Formula & Symmetry & Functional & Fröhlich α for holes & Electron Fröhlich coupling constant \\
\hline
In₇AlP₈ & F4̄3m & r2SCAN & 0.34 & 0.15 \\